At the r2SCAN+rVV10 shifted to the HSE06 gap level, silver aluminum selenide (#115) shows a refractive index perpendicular to the c axis at 589 nm of 2.61 and a c-axis refractive index at 589 nm of 2.70. Measurements on AgAlSe2 (chalcopyrite, I-42d) find a refractive index of 2.47.